DFT results

Compound  Symmetry  Case  Theory  Remark  Result
HfZrO4  Pc  Mg on Hf's site next to Sr on Hf's site, an ordered alloy, in its lowest form at each charge  DFT-HSE06  not checked against measurements  lowest principal value of the force dipole tensor at defect charge q = 0 (positive when it dilates the crystal) 6.1 eV; middle principal value of the elastic dipole tensor P_ij at q = 0 (positive = expands the crystal) 16.9 eV; largest principal value of the elastic dipole tensor in charge state 0 (positive for lattice expansion) 27.3 eV
sapphire (Al2O3)  -  calcium–vacancy defect pair (Ca_Al–v_O), most stable configuration of each charge state  DFT-HSE06  the supercell may bias an open shell's anisotropy; not checked against measurements  lowest principal value of the force dipole tensor at defect charge q = 0 (positive when it dilates the crystal) 9.3 eV; middle principal value of the elastic dipole tensor P_ij at q = 0 (positive = expands the crystal) 15.0 eV; largest principal value of the elastic dipole tensor in charge state 0 (positive for lattice expansion) 19.0 eV
B1 N1  #216  magnesium–vacancy defect pair (Mg_B–v_N), most stable configuration of each charge state  DFT-r2SCAN  not checked against measurements  lowest principal value of the force dipole tensor at defect charge q = 0 (positive when it dilates the crystal) 11.1 eV; middle principal value of the elastic dipole tensor P_ij at q = 0 (positive = expands the crystal) 15.9 eV; largest principal value of the elastic dipole tensor in charge state 0 (positive for lattice expansion) 15.9 eV
monoclinic ZrO2  -  carbon–lanthanum defect pair (C_O–La_Zr), most stable configuration of each charge state  DFT-r2SCAN  not checked against measurements  minimum eigenvalue of the elastic dipole tensor P(q = -1), electron chemical potential at the VBM (positive for a defect that expands the host) 16.6 eV; elastic dipole tensor, middle principal component, q = -1, E_F at VBM, positive if the defect expands the lattice 20.2 eV; P_1 in the -1 charge state for E_F = E_v (elastic dipole principal values ordered P_1 ≥ P_2 ≥ P_3, positive for dilatation of the crystal) 28.8 eV
diamond cubic Si  #227  bismuth–carbon defect pair (Bi_Si–C_Si), most stable configuration of each charge state  DD-r2SCAN  -  lowest principal value of the force dipole tensor at defect charge q = 0 (positive when it dilates the crystal) -7.7 eV; middle principal value of the elastic dipole tensor P_ij at q = 0 (positive = expands the crystal) -7.7 eV; largest principal value of the elastic dipole tensor in charge state 0 (positive for lattice expansion) 4.3 eV
4H-SiC  -  nitrogen–scandium defect pair (N_C–Sc_Si), most stable configuration of each charge state  DFT-r2SCAN  not checked against measurements  lowest principal value of the force dipole tensor at defect charge q = 0 (positive when it dilates the crystal) 3.4 eV; middle principal value of the elastic dipole tensor P_ij at q = 0 (positive = expands the crystal) 9.2 eV; largest principal value of the elastic dipole tensor in charge state 0 (positive for lattice expansion) 14.8 eV
wurtzite BeO  -  sulfur–vacancy defect pair (S_O–v_O), in the energetically most favorable arrangement on its migration route  DFT-HSE06  a rival form or path lies close; not checked against measurements  minimum eigenvalue of the elastic dipole tensor P(q = +2), electron chemical potential at the VBM (positive for a defect that expands the host) 20.2 eV; elastic dipole tensor, middle principal component, q = +2, E_F at VBM, positive if the defect expands the lattice 22.4 eV; P_1 in the +2 charge state for E_F = E_v (elastic dipole principal values ordered P_1 ≥ P_2 ≥ P_3, positive for dilatation of the crystal) 31.4 eV
baddeleyite-type HfO2  -  magnesium–tin defect pair (Mg_Hf–Sn_Hf), most stable configuration of each charge state  DD-r2SCAN  not checked against measurements  lowest principal value of the force dipole tensor at defect charge q = 0 (positive when it dilates the crystal) -6.7 eV; middle principal value of the elastic dipole tensor P_ij at q = 0 (positive = expands the crystal) -1.9 eV; largest principal value of the elastic dipole tensor in charge state 0 (positive for lattice expansion) 4.7 eV
diamond-cubic Ge  #227  tin-vacancy complex (Sn_Ge–v_Ge), most stable configuration of each charge state  DD-r2SCAN  -  minimum eigenvalue of the elastic dipole tensor P(q = -1), electron chemical potential at the VBM (positive for a defect that expands the host) -19.3 eV; elastic dipole tensor, middle principal component, q = -1, E_F at VBM, positive if the defect expands the lattice -3.3 eV; P_1 in the -1 charge state for E_F = E_v (elastic dipole principal values ordered P_1 ≥ P_2 ≥ P_3, positive for dilatation of the crystal) 2.0 eV
Hf1 O4 Si1  #141  aluminum–fluorine defect pair (Al_Si–F_O), most stable configuration of each charge state  DFT-r2SCAN  not checked against measurements  lowest principal value of the force dipole tensor at defect charge q = 0 (positive when it dilates the crystal) 2.2 eV; middle principal value of the elastic dipole tensor P_ij at q = 0 (positive = expands the crystal) 6.2 eV; largest principal value of the elastic dipole tensor in charge state 0 (positive for lattice expansion) 11.8 eV
hexagonal GaN  -  manganese–fluorine defect pair (Mn_Ga–F_i), most stable configuration of each charge state  DFT-HSE06  not checked against measurements  minimum eigenvalue of the elastic dipole tensor P(q = -1), electron chemical potential at the VBM (positive for a defect that expands the host) 8.2 eV; elastic dipole tensor, middle principal component, q = -1, E_F at VBM, positive if the defect expands the lattice 11.2 eV; P_1 in the -1 charge state for E_F = E_v (elastic dipole principal values ordered P_1 ≥ P_2 ≥ P_3, positive for dilatation of the crystal) 14.1 eV
zinc-blende InP  F-43m  Si on In's site next to interstitial H, in its lowest form at each charge  DFT-HSE06  the pair may not be bound  minimum eigenvalue of the elastic dipole tensor P(q = +2), electron chemical potential at the VBM (positive for a defect that expands the host) -1.7 eV; elastic dipole tensor, middle principal component, q = +2, E_F at VBM, positive if the defect expands the lattice -1.2 eV; P_1 in the +2 charge state for E_F = E_v (elastic dipole principal values ordered P_1 ≥ P_2 ≥ P_3, positive for dilatation of the crystal) 3.4 eV
zinc-blende GaAs  #216  silicon–vacancy defect pair (Si_As–v_Ga), most stable configuration of each charge state  DFT-r2SCAN  -  minimum eigenvalue of the elastic dipole tensor P(q = -2), electron chemical potential at the VBM (positive for a defect that expands the host) -14.1 eV; elastic dipole tensor, middle principal component, q = -2, E_F at VBM, positive if the defect expands the lattice -2.7 eV; P_1 in the -2 charge state for E_F = E_v (elastic dipole principal values ordered P_1 ≥ P_2 ≥ P_3, positive for dilatation of the crystal) -2.7 eV
monoclinic Ga2O3  -  hafnium–hydrogen defect pair (Hf_Ga–H_i), most stable configuration of each charge state  DFT-r2SCAN  the pair may not be bound; not checked against measurements  minimum eigenvalue of the elastic dipole tensor P(q = +2), electron chemical potential at the VBM (positive for a defect that expands the host) 9.9 eV; elastic dipole tensor, middle principal component, q = +2, E_F at VBM, positive if the defect expands the lattice 13.5 eV; P_1 in the +2 charge state for E_F = E_v (elastic dipole principal values ordered P_1 ≥ P_2 ≥ P_3, positive for dilatation of the crystal) 13.7 eV
c-In2O3  -  molybdenum–zinc defect pair (Mo_In–Zn_In), most stable configuration of each charge state  DD-r2SCAN  not checked against measurements  minimum eigenvalue of the elastic dipole tensor P(q = +2), electron chemical potential at the VBM (positive for a defect that expands the host) -7.3 eV; elastic dipole tensor, middle principal component, q = +2, E_F at VBM, positive if the defect expands the lattice -5.2 eV; P_1 in the +2 charge state for E_F = E_v (elastic dipole principal values ordered P_1 ≥ P_2 ≥ P_3, positive for dilatation of the crystal) -2.6 eV
B4 ZnO  -  lithium–nitrogen defect pair (Li_Zn–N_O), most stable configuration of each charge state  DFT-HSE06  not checked against measurements  minimum eigenvalue of the elastic dipole tensor P(q = -1), electron chemical potential at the VBM (positive for a defect that expands the host) -1.1 eV; elastic dipole tensor, middle principal component, q = -1, E_F at VBM, positive if the defect expands the lattice -0.2 eV; P_1 in the -1 charge state for E_F = E_v (elastic dipole principal values ordered P_1 ≥ P_2 ≥ P_3, positive for dilatation of the crystal) -0.2 eV
rutile GeO2  P42/mnm  Ga on Ge's site next to Si on Ge's site, in its lowest form at each charge  HSEsol  the supercell may bias an open shell's anisotropy; not checked against measurements  minimum eigenvalue of the elastic dipole tensor P(q = +1), electron chemical potential at the VBM (positive for a defect that expands the host) -5.6 eV; elastic dipole tensor, middle principal component, q = +1, E_F at VBM, positive if the defect expands the lattice 0.2 eV; P_1 in the +1 charge state for E_F = E_v (elastic dipole principal values ordered P_1 ≥ P_2 ≥ P_3, positive for dilatation of the crystal) 7.4 eV
rock-salt MgO  -  boron–sodium defect pair (B_Mg–Na_Mg), most stable configuration of each charge state  DFT-r2SCAN  not checked against measurements  lowest principal value of the force dipole tensor at defect charge q = 0 (positive when it dilates the crystal) 2.4 eV; middle principal value of the elastic dipole tensor P_ij at q = 0 (positive = expands the crystal) 5.3 eV; largest principal value of the elastic dipole tensor in charge state 0 (positive for lattice expansion) 11.5 eV
beta-Si3N4  -  iron-for-silicon substitution, most stable configuration of each charge state  DFT-r2SCAN  the supercell may bias an open shell's anisotropy; not checked against measurements  minimum eigenvalue of the elastic dipole tensor P(q = -2), electron chemical potential at the VBM (positive for a defect that expands the host) 11.6 eV; elastic dipole tensor, middle principal component, q = -2, E_F at VBM, positive if the defect expands the lattice 17.1 eV; P_1 in the -2 charge state for E_F = E_v (elastic dipole principal values ordered P_1 ≥ P_2 ≥ P_3, positive for dilatation of the crystal) 20.2 eV
Si2N2O  Cmc21  P on Si's site next to P on Si's site, in its lowest form at each charge  DFT-r2SCAN  the pair may not be bound; not checked against measurements  minimum eigenvalue of the elastic dipole tensor P(q = +2), electron chemical potential at the VBM (positive for a defect that expands the host) -16.6 eV; elastic dipole tensor, middle principal component, q = +2, E_F at VBM, positive if the defect expands the lattice -14.3 eV; P_1 in the +2 charge state for E_F = E_v (elastic dipole principal values ordered P_1 ≥ P_2 ≥ P_3, positive for dilatation of the crystal) -11.1 eV
low quartz (SiO2)  -  nitrogen–tin defect pair (N_O–Sn_Si), most stable configuration of each charge state  DFT-r2SCAN  not checked against measurements  minimum eigenvalue of the elastic dipole tensor P(q = -1), electron chemical potential at the VBM (positive for a defect that expands the host) 0.1 eV; elastic dipole tensor, middle principal component, q = -1, E_F at VBM, positive if the defect expands the lattice 4.3 eV; P_1 in the -1 charge state for E_F = E_v (elastic dipole principal values ordered P_1 ≥ P_2 ≥ P_3, positive for dilatation of the crystal) 8.8 eV
cubic Y2O3  Ia-3  Hf on Y's site next to a vacancy of O, in its lowest form at each charge  DD-r2SCAN  a doubtful electronic state; not checked against measurements  minimum eigenvalue of the elastic dipole tensor P(q = -1), electron chemical potential at the VBM (positive for a defect that expands the host) -3.8 eV; elastic dipole tensor, middle principal component, q = -1, E_F at VBM, positive if the defect expands the lattice 0.5 eV; P_1 in the -1 charge state for E_F = E_v (elastic dipole principal values ordered P_1 ≥ P_2 ≥ P_3, positive for dilatation of the crystal) 2.7 eV
2H-AlN  -  scandium–zirconium defect pair (Sc_Al–Zr_Al), most stable configuration of each charge state  DD-r2SCAN  not checked against measurements  minimum eigenvalue of the elastic dipole tensor P(q = -1), electron chemical potential at the VBM (positive for a defect that expands the host) 7.2 eV; elastic dipole tensor, middle principal component, q = -1, E_F at VBM, positive if the defect expands the lattice 34.6 eV; P_1 in the -1 charge state for E_F = E_v (elastic dipole principal values ordered P_1 ≥ P_2 ≥ P_3, positive for dilatation of the crystal) 34.7 eV